Calculated properties

r2SCAN run on Br₂Cl₃InK₄ (C2/m) finished: hole mass (harmonic mean over directions) = 1.022 m_e, energy of mixing from K4InBr5 and K4InCl5 in the I4/m structure = 5.790 meV/atom